With r²SCAN, we obtain for Mg$_{2}$AgGaTe$_{3}$Se (Cm) a volume of 30 Å³/atom.